Q: What does HISS give for an O vacancy with 2 N in place of 2 O beside it near the interface of amorphous SiO2 on amorphous InGaZnO4 (model 2) (0.4 Å into the amorphous SiO2 from interface 1) (remark: one site in one model; one charge is only metastable; includes a wider rearrangement of the stack; the same calculation in HSE06 missed its lab check)?
A: The 0/-1 trap level above the valence band edge of amorphous InGaZnO4 is 5.40 eV and the 0/-2 trap level above the valence band edge of amorphous InGaZnO4 is 4.45 eV.